## cobalt at the Σ13 (320) symmetric tilt boundary about the [001] axis in fcc copper, GB solute coverage = 1.45 atoms nm⁻²
RPBE results
remark: the same calculation in r2SCAN missed its lab check; the solute's site lies off the boundary plane
energy change on moving the solute from its most stable bulk Cu site to the most stable segregation site (negative if bound): 0.12 eV